{"formula": "ZnFeI4", "sg": "I-4", "xc": "r2SCAN+U+rVV10 shifted to the HSE06 gap", "onset of direct absorption at 1 per μm [eV]": 3.34, "calculated onset above band gap [eV]": 0.14, "onset of direct absorption at 10 per μm [eV]": 3.65, "direct absorption at 589 nm [per μm]": 0.00, "efficiency of an ideal solar cell 0.5 μm thick by direct absorption [%]": 2.1}